First-principles data

- interstitial C at the asymmetric 52.2° grain boundary (3 -4 0)/(2 -11 10) (Σ75) in bcc Mo, site ranked 118 of 140 from the most stable by a learned potential, 0.67 solute atoms per nm²: r²SCAN shortest C–Mo interatomic distance 1.94 Å, net Bader charge of the C solute atom -1.54 e, V$_{Vor}$ of solute C 9.4 Å^3